DFT results

crystal & system & theory & remark & result \\
\hline
a shorted capacitor of polar (Pca21) Hf0.5Zr0.5O2 (001) between O-ended RuO2(100) electrodes & 8 cation planes thick, ordered alloy, rutile RuO2 strained to fit the film, abrupt single-domain model, polarization counted from cubic fluorite, with 1/2 O added and 1/2 H added for each outermost cation at its top interface, polarized toward the top interface, at the interface that the polarization points toward & r²SCAN+rVV10 & not checked against measurements; the film reconstructed here & Zr(film)–O(electrode) contacts per unit interface area 6.3 per nm²; minimum distance between Zr in the film and O in the electrode 2.16 Å; avg. contact length, film Zr to electrode O 2.31 Å; Zr(film)–Ru(electrode) contacts per unit interface area 7.6 per nm²; minimum distance between Zr in the film and Ru in the electrode 3.04 Å; avg. contact length, film Zr to electrode Ru 3.34 Å \\
a shorted capacitor of polar (Pca21) Hf0.5Zr0.5O2 (001) between O-ended IrO2(100) electrodes & 6 cation planes thick, ordered alloy, rutile IrO2 strained to fit the film, abrupt single-domain model, polarization counted from cubic fluorite, polarity named as it started, at the interface that the polarization points toward & r²SCAN+rVV10 & not checked against measurements; the film distorted out of its phase; the film reconstructed here & Zr(film)–O(electrode) contacts per unit interface area 6.3 per nm²; minimum distance between Zr in the film and O in the electrode 2.10 Å; avg. contact length, film Zr to electrode O 2.32 Å; Hf(film)–Ir(electrode) contacts per unit interface area 6.3 per nm²; minimum distance between Hf in the film and Ir in the electrode 2.71 Å; avg. contact length, film Hf to electrode Ir 3.26 Å \\